crystal	functional	remark	thermochemical threshold energy at 0 K [eV]
gas-phase DI channel e⁻ + ReO2(OH) → 2e⁻ + ReO(OH)⁺ + O	r2SCAN-D4//ωB97X-D3(BJ)	not checked against measurements	15.46